Computed values

crystal  symmetry  system  method  remark  isotropic ⁷³Ge hyperfine coupling a [MHz]  axial ⁷³Ge hyperfine coupling b (A∥ = a + 2b) [MHz]
rutile GeO2  P42/mnm  Zn on Ge's site, charge -1, spin 1/2, about D2h symmetry, nucleus: Ge with 6 O at 1.87 to 1.91 Å, 5.32 Å from the atom with the most spin, mean of 4 alike  DD-PBE0 on HSE06 geometries  the isotropic part lacks core polarization  0.71  -0.03
diamond-cubic germanium  Fd-3m  arsenic-vacancy complex (As_Ge–V_Ge), at the measured lattice, charge -2, spin 1/2, about Cs symmetry, nucleus: Ge with 4 Ge at 2.45 to 2.49 Å, 4.32 Å from the atom with the most spin, mean of 2 alike  PBEsol on HSE06 geometries  probably depends on the cell's size; sensitive to the k-mesh; the isotropic part lacks core polarization  -6.76  -1.76
zincblende Si0.5Ge0.5  -  cadmium replacing silicon, an ordered alloy, charge -1, spin 1/2, about Cs symmetry, nucleus: Ge with 3 Si at 2.37 to 2.38 Å and 1 Cd at 2.63 Å, with the most spin  r²SCAN on HSE06 geometries  sensitive to the k-mesh; the isotropic part lacks core polarization  -29.4  -15.0